Computed values

[vdW-DF2] anatase-type TaNO, (110) facet, film thickness 9.7 Å: electron affinity = 4.60 eV
[r²SCAN+rVV10] monoclinic VRb2Se5 [#5], (001) facet, film thickness 9.8 Å (remark: not the ground state): electron affinity = 4.02 eV